DFT results

At the PET-MAD-S 1.6 (machine-learned potential) level, Ga$_{5}$N$_{4}$Sb (R3m) shows a stiffness matrix element C44 of 12.18 GPa and a ν$_{VRH}$ of 0.323.